At the SCAN+rVV10 level, trigonal Cr1 Mo1 N4 V2 in #164 shows a density of states within about 0.2 eV of the Fermi level of 0.343 states/eV per atom.